* Ag1 Au3 La2 Zn4 (P-4m2, #115): DFT (r2SCAN) states at the Fermi level 0.68 per eV per atom
* SrGa2Al4 (Cmmm): DFT (r2SCAN) electrons per atom (filled shells, Ga 4s) 1.2, band centre from the Fermi level (filled shells, Ga 4s) -6.59 eV, electrons per atom (filled shells, Ga 4p) 2.5, band centre from the Fermi level (filled shells, Ga 4p) -3.20 eV, electrons per atom (filled shells, Al 3p) 2.1, band centre from the Fermi level (filled shells, Al 3p) -4.24 eV